Simulation summary

PBE0-D3(BJ) gives gaseous [Sb(OiPr)3]2 a shortest Sb-O distance, centre to ligand of 1.947 Å, a maximum Sb-O distance between the central atom and its ligands of 2.590 Å, a q(Sb) of the central atom, IAO of 1.43 e, a Q_Bader of the central Sb of 1.94 e and a distance between the two central atoms of 3.781 Å.
ωB97X-D3(BJ) gives gaseous SbO2 (name: antimony dioxide) a center-to-ligand d_min(Sb–O) of 1.789 Å, a maximum Sb–O distance (central atom to ligand) of 1.955 Å and a θ(O–Sb–O) of 104 deg.